Computed values

We ran DFT-PBEsol on adsorbed S* on the (111) facet of Pt in Fm-3m, no. 225 (S adsorbed at a mid-terrace hcp site, coordinated to 3 terrace Pt atoms, on unreconstructed stepped (557) with 13.6 Å terraces and close-packed, square-microfacet A steps, one S every 8.3 Å along the step direction) (remark: not checked against measurements; on a coarse k-mesh; may be a saddle) and found that its energy above the most favorable binding site at the terrace center is 0.16 eV. When adsorbed atomic F on the (110) surface of Mo in Im-3m (unreconstructed, with the step along [1-11], on the vicinal (5 4 -1) surface with terraces 11.5 Å wide, one F per 8.1 Å of step, with F in the terrace's middle, bonded to 1 Mo of the terrace) is calculated with DFT-PBEsol (remark: not checked against measurements; on a coarse k-mesh; may be a saddle), the energy above the most favorable binding site at the terrace center is 0.26 eV.